1. unsupported 6-cation-layer (100) slab cleaved from ferroelectric o-HfO₂ (Pca21), polar axis c, 1×2 cell, bare, doped with 1 La for Hf and 1 F for O per 51 Å² cell, dopants in the middle layers: r2SCAN+rVV10 (remark: not checked against measurements) average bond-vector change from doping in the 1-from-surface cation layer, both-face mean 0.10 angstrom, average bond-vector change from doping in the 2-from-surface cation layer, both-face mean 0.14 angstrom, average bond-vector change from doping in the 3-from-surface cation layer, both-face mean 0.17 angstrom
2. unsupported 6-cation-layer (001) slab cleaved from ferroelectric o-HfO₂ (Pca21), P along c, 1×2 supercell, 2 × (OH⁻ on the P+ face, H⁺ on the P− face), 1 Ta_Hf and 1 N_O per 52 Å² cell, dopants in the surface cation layer of the P+ face: r2SCAN+rVV10 (remark: not checked against measurements; includes a lasting rearrangement of the host) mean bond-vector displacement upon doping in cation plane 1, counted from the positive polarization face 0.21 angstrom, mean bond-vector displacement upon doping in cation plane 2, counted from the positive polarization face 0.12 angstrom, mean bond-vector displacement upon doping in cation plane 3, counted from the positive polarization face 0.08 angstrom, mean bond-vector displacement upon doping in cation plane 4, counted from the positive polarization face 0.03 angstrom, mean bond-vector displacement upon doping in cation plane 5, counted from the positive polarization face 0.01 angstrom, mean bond-vector displacement upon doping in cation plane 6, counted from the positive polarization face 0.01 angstrom
3. unsupported 6-cation-layer (001) slab cleaved from ferroelectric o-Hf₀.₅Zr₀.₅O₂ (Pca21), polar axis c, Hf and Zr in alternate planes, 1×2 cell, with 2 × (OH⁻ added on the positive face and H⁺ added on the negative face), doped with 1 Y for Hf and 1 interstitial H per 53 Å² cell, dopants in the middle layers: r2SCAN+rVV10 (remark: not checked against measurements) mean bond-vector displacement upon doping in cation plane 1, counted from the positive polarization face 0.14 angstrom, mean bond-vector displacement upon doping in cation plane 2, counted from the positive polarization face 0.15 angstrom, mean bond-vector displacement upon doping in cation plane 3, counted from the positive polarization face 0.13 angstrom, mean bond-vector displacement upon doping in cation plane 4, counted from the positive polarization face 0.06 angstrom, mean bond-vector displacement upon doping in cation plane 5, counted from the positive polarization face 0.02 angstrom, mean bond-vector displacement upon doping in cation plane 6, counted from the positive polarization face 0.01 angstrom
4. substrate-free HfO₂ film 6 cation layers thick, cut parallel to the (001) plane of the monoclinic P21/c crystal, 2×1 cell, bare, Nb–N codoped (1 Nb for Hf, 1 N for O) per 53 Å² cell, dopants in the second cation layer: r2SCAN+rVV10 (remark: not checked against measurements) mean change on doping in the bond vectors of cation layer 1, counted from the face near the dopants 0.05 angstrom, mean change on doping in the bond vectors of cation layer 2, counted from the face near the dopants 0.09 angstrom, mean change on doping in the bond vectors of cation layer 3, counted from the face near the dopants 0.04 angstrom, mean change on doping in the bond vectors of cation layer 4, counted from the face near the dopants 0.01 angstrom, mean change on doping in the bond vectors of cation layer 5, counted from the face near the dopants 0.01 angstrom, mean change on doping in the bond vectors of cation layer 6, counted from the face near the dopants 0.00 angstrom
5. a free-standing (100) film of 6 cation layers cut from polar orthorhombic (Pca21) HfO2, polar axis c, 1×2 cell, bare, doped with 1 Ce for Hf per 51 Å² cell, dopants in the outermost cation layer: r2SCAN+rVV10 (remark: not checked against measurements; includes a lasting rearrangement of the host) mean change on doping in the bond vectors of cation layer 1, counted from the face near the dopants 0.59 angstrom, mean change on doping in the bond vectors of cation layer 2, counted from the face near the dopants 0.21 angstrom, mean change on doping in the bond vectors of cation layer 3, counted from the face near the dopants 0.04 angstrom, mean change on doping in the bond vectors of cation layer 4, counted from the face near the dopants 0.02 angstrom, mean change on doping in the bond vectors of cation layer 5, counted from the face near the dopants 0.01 angstrom, mean change on doping in the bond vectors of cation layer 6, counted from the face near the dopants 0.01 angstrom
6. vacuum-separated ZrO₂ (101) slab containing 6 cation planes and constructed from the tetragonal structure (space group P42/nmc), orientation indexed to a 3.6 × 3.6 × 5.2 Å cell, clean slab, 1 substitutional Ce at Zr sites in each 45 Å² lateral cell, dopants in cation layer 1 from the surface: r2SCAN+rVV10 (remark: not checked against measurements) mean change on doping in the bond vectors of cation layer 1, counted from the face near the dopants 0.17 angstrom, mean change on doping in the bond vectors of cation layer 2, counted from the face near the dopants 0.03 angstrom, mean change on doping in the bond vectors of cation layer 3, counted from the face near the dopants 0.01 angstrom, mean change on doping in the bond vectors of cation layer 4, counted from the face near the dopants 0.01 angstrom, mean change on doping in the bond vectors of cation layer 5, counted from the face near the dopants 0.01 angstrom, mean change on doping in the bond vectors of cation layer 6, counted from the face near the dopants 0.04 angstrom
7. unsupported 6-cation-layer (001) slab cleaved from ferroelectric o-HfO₂ (Pca21), P along [001], 1×2 supercell, 2 each of OH⁻ on the (+) polar surface and H⁺ on the (−) polar surface, Hf-site doping with 1 Mg plus 1 O vacancy per 52 Å² supercell, Mg in cation layer 1 counted from the (−) surface: r2SCAN+rVV10 (remark: not checked against measurements) mean bond-vector displacement upon doping in cation plane 1, counted from the positive polarization face 0.01 angstrom, mean bond-vector displacement upon doping in cation plane 2, counted from the positive polarization face 0.01 angstrom, mean bond-vector displacement upon doping in cation plane 3, counted from the positive polarization face 0.02 angstrom, mean bond-vector displacement upon doping in cation plane 4, counted from the positive polarization face 0.06 angstrom, mean bond-vector displacement upon doping in cation plane 5, counted from the positive polarization face 0.21 angstrom, mean bond-vector displacement upon doping in cation plane 6, counted from the positive polarization face 0.53 angstrom
8. a free-standing (100) film of 6 cation layers cut from polar orthorhombic (Pca21) HfO2, polar axis c, 1×2 cell, bare, doped with 2 Nd for Hf and 1 O vacancy per 51 Å² cell, dopants in the middle layers: r2SCAN+rVV10 (remark: not checked against measurements; the doped film is only metastable) average bond-vector change from doping in the 1-from-surface cation layer, both-face mean 0.21 angstrom, average bond-vector change from doping in the 2-from-surface cation layer, both-face mean 0.26 angstrom, average bond-vector change from doping in the 3-from-surface cation layer, both-face mean 0.26 angstrom